DFT results

We ran r2SCAN+rVV10 on the reaction Al(CH3)3* → Al vacancy + Al(CH3)3(g) at a top Al atom (originally bonded to 6 F) on α-AlF3(01-12) at its sixfold site (1.92 nm² cell) (remark: not checked against measurements) and found that its desorption energy of the volatile etch product is 3.58 eV.
When the reaction HfCl2* + 2 F* → Hf vacancy + HfF2Cl2(g) at a top Hf atom (originally bonded to 6 F; already out on the surface, 6.3 Å from its lattice site) on surface-fluorinated monoclinic HfO2(-111) (F coverage: 18.3 atoms/nm²) (rebuilt surface geometry, in-plane cell area 1.31 nm²) is calculated with rev-vdW-DF2//r2SCAN+rVV10 (remark: not checked against measurements; the surface has many rebuilt forms, and lower ones may exist; the surface is metastable, as it has a lower form), the desorption energy of the volatile etch product is 1.93 eV.